First-principles data

When a MoS2 monolayer with an H adatom density of 8.6 nm⁻² (1.40 nm^2 surface supercell) is calculated with r2SCAN+rVV10 (remark: a rebuilt layer, which a real surface needn't reach; from a provisional projection), the ⟨ICOHP⟩ of intact S–Mo back bonds, before modification, surface S sites taking up 1 added H is -3.46 eV and the ⟨ICOHP⟩ of intact S–Mo backbonds, after modification, surface S with 1 added H is -2.13 eV.
We ran optB88-vdW//rev-vdW-DF2 on CHCHCHCC(ads) on RuAl(100) with Al termination (remark: the same calculation in rev-vdW-DF2 missed its lab check) and found that its E_f (vs. CH4(g), H2(g)) is 6.68 eV.
When the etch step *AlF2 + *F → AlF3(g) (the Al is an adatom, and takes F from the terrace) on NiAl(110) with 1.1 F per nm² on its terrace (0.92 nm² cell) is calculated with rev-vdW-DF2//r2SCAN+rVV10 (remark: not checked against measurements; another form of the site takes a further ligand with no barrier), the E_rxn to the isolated products is 1.11 eV, the ΔE to the adsorbed final state, prior to desorption is -0.20 eV and the energy change to the adsorbed product in its lowest-energy binding mode found is -0.74 eV.
We ran r²SCAN on an In atom (with a share of the trapped electrons; neighbours O at 2.14, 2.19, 2.19 and 2.36 Å; nearest metal Ga at 2.74 Å; 3.66 Å from the defect) at interstitial H (charge -1; as a hydroxyl; nearest metals In at 2.7 Å, In at 2.8 Å, In at 2.8 Å, Ga at 2.8 Å and Ga at 2.9 Å) in amorphous InGaZnO4 with a low mass density of 4.75 g cm⁻³ (remark: not checked against measurements; a learned potential made the glass; it may ionize in a larger cell; metals trap two of the electrons, and in HSE06 such forms are almost never as stable as charge +1; includes a lasting rearrangement of the glass; without the cell's charged background, about 0.2 eV higher per unit of positive charge; with the core hole its sign may differ) and found that its initial-state In 1s core-level shift (CLS) from the mean In binding energy in the defect-free film is 0.14 eV and its initial-state indium 1s core-electron binding energy minus that of the same atom without the defect is -0.22 eV.
When CH3N(C)CH on Ni(111) is calculated with rev-vdW-DF2, the d_min(C–Ni), adsorbate C to surface Ni is 1.82 Å, the d_min(N–Ni), adsorbate N to surface Ni is 2.21 Å, the longest C–N bond in the adsorbed species is 1.47 Å and the adsorbate C–H bond length is 1.10 Å.
When a single gas-phase pair of neutral Rb and Xe atoms (state: lowest found, energy reference: free atoms) is calculated with scalar-relativistic MP2 (remark: not checked against measurements), the interaction energy at a separation of 0.4 Å is 5449.2 eV, the interaction energy at a separation of 0.45 Å is 3882.9 eV, the interaction energy at a separation of 0.5 Å is 2873.4 eV, the interaction energy at a separation of 0.6 Å is 1682.4 eV, the interaction energy at a separation of 0.7 Å is 1012.1 eV and the interaction energy at a separation of 0.8 Å is 619.8 eV.
When the reaction Sc (adatom) + Al (top layer) → Sc (top layer) + Al (adatom) (an adatom's exchange into the top layer) on AlN(10-10) surface without adsorbates (periodic surface cell, 1.23 nm²) is calculated with transition-state theory on HSE06-D3(BJ)//r2SCAN+rVV10 (remark: not checked against measurements), the log10 of the rate constant in s⁻¹ at 1100 °C is 7.6, the log10 of the rate constant in s⁻¹ at 1350 °C is 8.5 and the log10 of the rate constant in s⁻¹ at 1600 °C is 9.1.
When a C atom (in C5HF6O2; bonded to H and 2 C, and to Ga of the surface) of reacted hexafluoroacetylacetone (enol) (split into C5HF6O2 (on Ga and O) and H (on O)) on clean β-Ga2O3(010) surface (adsorption density 0.73 nm⁻²) is calculated with r2SCAN on r2SCAN+rVV10 geometries (remark: the surface is metastable, as it has a lower form; other products may be lower), the Bader effective charge of carbon in the ground state is -0.27 e, the Bader atomic charge q(C) in the core-hole final state, hole charge counted is -1.17 e and the core-hole-induced increase in the adsorbate's Bader electron count (overestimates CT) is 0.37.
We ran r2SCAN-D4//PBE0-D3(BJ) on the gas-phase reaction AsH2Cl → AsH + HCl (remark: not checked against measurements; the products need a change of spin) and found that its ΔH‡_298K for a single step is 215.5 kJ mol⁻¹.
When the reaction [C4H10O2Si]H* + RuO4 → [C4H10O2Si]ORuO2(OH)* at a full inhibitor layer of butyltrihydroxysilane (bound by Si(nBu)(OH)3 + H* → SiC4H11O2* + H2O; 2.8 per nm²) on amorphous SiO2 surface bearing 4.1 OH groups per nm² (in-plane cell area 1.45 nm², pressure of the gas 10 Pa) is calculated with transition-state theory on rev-vdW-DF2//r2SCAN+rVV10 (remark: not checked against measurements; one patch of a glass that a learned potential made; the product can fall back, so it assumes a further step that takes 1 s; the slab has a lower form; with estimated vibrations), the log10 of net reaction events per site per second at 150 °C, disregarding competing reactions is -8.0, the log10 of net reaction events per site per second at 250 °C, disregarding competing reactions is -7.5 and the log10 of net reaction events per site per second at 350 °C, disregarding competing reactions is -8.2.
We ran PBEsol on r2SCAN+rVV10 geometries on a free-standing HfO2 slab (parent phase: tetragonal P42/nmc, orientation: (101), cation layers: 6) (indexed on a 3.6 × 3.6 × 5.2 Å cell, bare, doped with 1 Nb for Hf and 1 N for O per 45 Å² cell, dopants in the second cation layer) (remark: not checked against measurements; the doped film is only metastable) and found that its solution energy (taking up monoclinic NbON and giving off monoclinic HfO2) is 0.453 eV per Nb and its doping-induced change in the vacuum level difference (dopant-side surface minus opposite surface) is 0.00 eV.
We ran r2SCAN+rVV10 on bis(cyclopentadienyl)ruthenium adsorbed on a full inhibitor layer of (dimethylamino)trimethylsilane (bound by SiMe3(NMe2) → SiC5H14N* + ½ H2; 1.9 per nm²) on clean (0001) surface of ruthenium (simulation cell cross-section 1.57 nm²) (remark: not checked against measurements) and found that its molecular E_ads, negative for exothermic adsorption is -0.56 eV.
When Si–Ge bond cleavage in SiF3-GeH3 (a cluster model of SiGe) by HF in aqueous solution (3 additional explicit water molecules, 1 M etchant, associative mechanism) is calculated with ωB97M-V/SMD//B3LYP-D4 (remark: this method missed its lab check; the change with temperature is unreliable; a lower path may exist; ωB97M-V's barriers for Ge and SiGe are far above those from measured etch rates), the Gibbs energy of activation at 80 °C taken as the largest increase from the reactants or any preceding minimum is 96.4 kJ mol⁻¹ and the log10(k_Eyring/s⁻¹) per bond at 80 °C with 1 mol/L etchant is -1.4.
We ran rev-vdW-DF2 on the conversion of adsorbed MoI4 and adsorbed SiCl3 into adsorbed MoI3 and adsorbed SiCl3I on Si-terminated Mo3Si(110) and found that its length of the breaking Mo-I bond in the transition state is 3.34 Å, its length of the forming I-Si bond in the transition state is 4.04 Å, its imaginary frequency of the transition state (magnitude, rigid slab) is 29 cm-1, its total net Bader charge of the adsorbed species in the TS geometry is -1.26 e and its zero-point energy contribution to the forward activation barrier is -0.01 eV.
We ran r²SCAN on Sn_Ti substitutional defect in amorphous Ti42C17N41 (site-averaged) (remark: not checked against measurements; a learned potential made the glass) and found that its energy of substitution with Sn and Ti chemical potentials taken from the bulk elements is 5.53 eV.
We ran binary-encounter-Bethe (BEB) theory on Hartree-Fock orbitals with an ωB97M-V threshold on gaseous InMe3(CO) (name: carbonyltrimethylindium) (remark: not checked against measurements) and found that its total electron ionization (EI) cross-section maximum is 16.1 Å² and its peak position of the electron-impact ionization cross section is 76 eV.
When the O-transfer step from adsorbed CH3CO to the Mo(111) surface, CH3CO* → CH3C* + O* is calculated with optB88-vdW//rev-vdW-DF2 (remark: the same calculation in rev-vdW-DF2 missed its lab check), the energy barrier for the surface reaction from the adsorbed initial state is 0.42 eV.
When GaN (wurtzite), Sc content 41.7% of cation sites (+2% biaxially strained (0001) film, disorder represented by a single Ga28Sc20N48 SQS, concerted polarization flip through the flat-layered hexagonal structure) is calculated with r²SCAN (remark: not checked against measurements), the polarization reversal barrier is 167.7 meV per formula unit and the relative energy of the reversed state (initial state = 0, dopants not redistributed) is -1.3 meV per formula unit.
We ran RPBE + dilute-defect thermodynamics with r2SCAN vibrations on Si_Ca in CaSi2 (space group R-3m) (remark: not checked against measurements) and found that its log₁₀ of the thermal-equilibrium defect concentration per lattice site at 400 °C at exact stoichiometry is -10.4, its log10 c_eq (per lattice site) at 400 °C, Ca-rich by 0.2 at.% is -19.8 and its log10 c_eq (per lattice site) at 400 °C, Si-rich by 0.2 at.% is -5.7.
We ran PBE0-D3(BJ)/SMD//B3LYP-D4 on the aqueous cleavage of the Si-O bond of Si(OH)2-O in the ring Si(OH)2O(Si(OH)2O)3 (a cluster model of SiO2) by F⁻ (3 additional explicit water molecules, 1 M etchant, associative mechanism) (remark: this method missed its lab check) and found that its Gibbs energy change ΔG for forming the prereaction complex from the separated reactants at 25 °C is -24.0 kJ mol⁻¹, its ΔG of TS1 for Si-F bond formation at 25 °C with respect to the separate reactants is 18.8 kJ mol⁻¹, its Gibbs free energy change for forming the intermediate adduct from the separated reactants at 25 °C is 0.3 kJ mol⁻¹, its Gibbs free energy of TS2 (Si–O bond cleavage) relative to the separated reactants at 25 °C is 34.2 kJ mol⁻¹ and its G(product complex) − G(separated reactants) at 25 °C is -4.2 kJ mol⁻¹.
When the gas-phase reaction Al(N(CH3)2)2(EtCp) → Al(N(CH3)2)2 + EtCp is calculated with optB88-vdW//PBE0-D3(BJ) (remark: not checked against measurements), the molar enthalpy of reaction at 298 K is 282.8 kJ mol⁻¹.
We ran r2SCAN+rVV10 on a shorted capacitor of polar (Pca21) Hf0.5Zr0.5O2 (111) between Ru(0001) electrodes (6 cation planes thick, ordered alloy, hcp Ru strained to fit the film, abrupt single-domain model, polarization counted from cubic fluorite, with W in place of all the outermost cations and 1 O added for each outermost cation at its top interface, polarized toward the top interface, at the interface that the polarization points toward) (remark: not checked against measurements; the film became distorted at an interface; the film reconstructed here) and found that its distance between the film's outermost cation plane and the first electrode plane is 3.54 Å, its buckling of the first electrode layer is 0.12 Å, its areal Bader charge density of the nearer half of the electrode is 3.39 e/nm², its Bader atomic charge averaged over the film's outermost O atoms is -0.94 e and its greatest out-of-plane protrusion of the film's O atoms past its interfacial cation layer is 1.72 Å.
When Ga on N's site in wurtzite GaN (space group P63mc) (charge -1, spin 1/2, about Cs symmetry, nucleus: Ga with 3 N at 1.93 to 1.96 Å and 1 Ga at 2.26 Å, 2.26 Å from the atom with the most spin) is calculated with PBEsol on HSE06 geometries (remark: the isotropic part lacks core polarization), the ⁶⁹Ga isotropic hyperfine coupling is 548 MHz and the anisotropic part (A∥ − a_iso)/2 of the ⁶⁹Ga hyperfine interaction is 51.1 MHz.
We ran PBE0-D3(BJ)//ωB97X-D3(BJ) on gaseous Ir(PF3) (name: (trifluorophosphine)iridium) (remark: not checked against measurements; includes a large, rough spin-orbit shift) and found that its EA_vert is 0.96 eV.